Computed values

Gd+Nb co-substituted ZrO$_{2}$ with the tetragonal P42/nmc structure (cation-site fractions: 6.25% Gd, 6.25% Nb), stress-free, one quasi-random Zr28Gd2Nb2O64 cell | GGA-PBEsol (remark: not checked against measurements) | mean optical dielectric constant 5.60
t-phase Hf$_{0.5}$Zr$_{0.5}$O$_{2}$ (P42/nmc) with 12.5% In (cation-site basis) and 3.12% compensating O vacancies (O-site basis), stress-free, one quasi-random Hf14Zr14In4O62 cell | GGA-PBEsol (remark: not checked against measurements; the cell is held, and may deform if free) | mean optical dielectric constant 5.31
Mg+Ta co-substituted ZrO$_{2}$ with the tetragonal P42/nmc structure (cation-site fractions: 3.12% Mg, 6.25% Ta), stress-free, one quasi-random Zr29Ta2MgO64 cell | GGA-PBEsol (remark: not checked against measurements) | mean optical dielectric constant 5.56
noncentrosymmetric orthorhombic Pca2₁ polymorph of HfO$_{2}$, stress-free | r2SCAN meta-GGA (remark: not checked against measurements) | mean optical dielectric constant 4.71